{"formula": "a-Pr2Zr2O7–GaN interface", "xc": "dielectric-dependent PBE0", "remark": "a learned potential made the glass; 4f levels left out", "calculated band gap of the dielectric [eV]": 5.555}
{"formula": "CuInSe2 (110) (I-42d)/InGaAs2 (100) (P-4m2) [zincblende (110)] interface", "xc": "r2SCAN+rVV10 with HSE06 band edges", "remark": "not checked against measurements", "valence band offset Ev(CuInSe2) − Ev(InGaAs2) [eV]": -0.31, "conduction band offset Ec(CuInSe2) − Ec(InGaAs2) [eV]": -0.13}
{"formula": "Ni3Ca/a-Al2O3 stack", "xc": "r²SCAN", "remark": "a learned potential made the glass; this method failed a lab check: effective work function on HfO₂", "WF_eff [eV]": 3.485}
{"formula": "WB/F-terminated diamond (001) Schottky contact", "xc": "r2SCAN with HSE06 band edges", "remark": "this method failed its lab check", "barrier height ΦBn [eV]": 1.55, "barrier height ΦBp [eV]": 3.75}
{"formula": "InSe (0001) (P63/mmc) covered by YPt3 (100) (Pm-3m)", "xc": "r2SCAN+rVV10 with HSE06 band edges", "remark": "this method failed a lab check: a barrier's change between two metals on one substrate", "barrier height ΦBn [eV]": 0.43, "barrier height ΦBp [eV]": 0.70}
{"formula": "P63/mmc Zn(0001) on Pnma BaBr2(001)", "xc": "r2SCAN+rVV10", "minimum atom–atom distance between film and substrate [Å]": 2.87, "interface dipole barrier [eV]": 0.47}
{"formula": "InAs/Al0.9375Ga0.0625As0.3125Sb0.6875 on InAs(001)", "xc": "HSE06 with spin–orbit coupling", "conduction band offset Ec(Al0.9375Ga0.0625As0.3125Sb0.6875) − Ec(InAs) [eV]": 1.231, "valence band offset Ev(InAs) − Ev(Al0.9375Ga0.0625As0.3125Sb0.6875) [eV]": -0.132, "calculated energy gap of InAs [eV]": 0.300, "calculated energy gap of Al0.9375Ga0.0625As0.3125Sb0.6875 [eV]": 1.398}
{"formula": "TiNi2Ga/AlGaN2 (000-1) Schottky contact", "xc": "r2SCAN with HSE06 band edges", "remark": "this method failed its lab check", "barrier height ΦBn [eV]": 1.39, "barrier height ΦBp [eV]": 2.79}
{"formula": "film of Ir2P (110) (Fm-3m) on La2Zr2O7 (110) (Fd-3m)", "xc": "r2SCAN+rVV10", "remark": "this method failed a lab check: work of separation", "separation work [J/m2]": 1.05}
{"formula": "film of ScGe2 (010) (Cmcm) on Ba3GeO (010) (Pnma)", "xc": "r2SCAN+rVV10", "minimum atom–atom distance between film and substrate [Å]": 1.83, "interface dipole barrier [eV]": 3.10}
{"formula": "In4Te3 (010) (Pnnm)/FeSi (110) (P213) interface", "xc": "r2SCAN+rVV10 with HSE06 band edges", "valence band offset Ev(In4Te3) − Ev(FeSi) [eV]": 0.55, "conduction band offset Ec(In4Te3) − Ec(FeSi) [eV]": -0.44}
{"formula": "film of La2O3 (0001) (P-3m1) on Tl2O (0001) (R-3m)", "xc": "r2SCAN+rVV10", "separation work [J/m2]": 0.41, "minimum atom–atom distance between film and substrate [Å]": 3.06, "interface dipole barrier [eV]": -0.24}
{"formula": "substitutional Mg on Ge or Si sites at the Ge/Si0.25Ge0.75(001) interface", "case": "incorporated dose: 1.59x10^14 at/cm2", "xc": "r²SCAN", "remark": "the alloy is an ordered stand-in", "energy for Ge-site substitution in the Si0.25Ge0.75 interior with respect to the main interfacial site [eV]": 0.22, "energy for Si-site substitution in the Si0.25Ge0.75 interior with respect to the main interfacial site [eV]": 0.21, "energy change on moving the dopant from the main interface site to the Si site in the sixth atomic layer on the Si0.25Ge0.75 side [eV]": 0.21, "energy to move the dopant from the main interface site to the Si site in the third atomic layer of Si0.25Ge0.75 [eV]": 0.21, "energy for Si-site substitution in the second Si0.25Ge0.75 atomic layer with respect to the main interfacial site [eV]": 0.19, "relative energy when substituting for Ge in the first Si0.25Ge0.75 atomic layer (main interface site = 0) [eV]": 0.18}
{"formula": "ZrZn/3C-SiC (001) Schottky contact", "xc": "r²SCAN", "energy per unit interface area [J/m2]": 1.67}
{"formula": "Zr2N2S (0001) (P63/mmc) covered by ScB2 (10-11) (P6/mmm)", "xc": "r2SCAN+rVV10 with HSE06 band edges", "remark": "this method failed a lab check: a barrier's change between two metals on one substrate", "barrier height ΦBn [eV]": -0.07, "barrier height ΦBp [eV]": 1.50}
{"formula": "ZrSi2/AlSb (110) Schottky contact", "xc": "r²SCAN", "energy per unit interface area [J/m2]": 0.84}